We ran HSE06-D3(BJ)//r2SCAN+rVV10 on the reaction Si-H* + MoCl5 → Si-Cl* + MoHCl4 on (110) face of silicon in which every outermost atom carries one hydrogen atom (surface cell area 1.25 nm²) (remark: r2SCAN+rVV10 missed its lab check on barriers) and found that its transition-state energy relative to the separated reactants is 0.22 eV.
We ran optB88-vdW//r2SCAN+rVV10 on the reaction [C6H5N]H* + HfCl4 → [C6H5N]HfCl3* + HCl at a full inhibitor layer of aniline (bound by aniline → C6H6N* + ½ H2; 2.7 per nm²), less one molecule per cell, on bare W(110) (1.48 nm² cell) (remark: not checked against measurements; from a constrained structure, not a true saddle) and found that its transition-state energy relative to the separated reactants is -1.17 eV and its surface reaction barrier starting from the adsorbed state is 1.16 eV.